Computed values

InScYN3 (I4mm), (110) slab, 9.4-Å-thick slab by LDA => E_vac − E_VBM 4.06 eV
scheelite WSrO4 (I41/a) by r2SCAN => cell parameter a 5.432 Å, unit-cell parameter c 11.93 Å; vs measured: a = 5.416, c = 11.95 Å (scheelite)
cubic BaZrO3 (Pm-3m), neutral O vacancy, 40-atom cell by PBE => avg. 1NN radial relaxation around the defect (+ outward, − inward) 0.018 Å, greatest distance moved by any host atom 0.025 Å
PdCoFe (I4mm) by PBE => density of states within about 0.2 eV of the Fermi energy 0.809 states/eV per atom, avg. Fermi velocity v_F 3.041 10⁵ m/s, near-E_F spin polarization -65.18 %, largest atomic spin magnetic moment 2.848 μ_B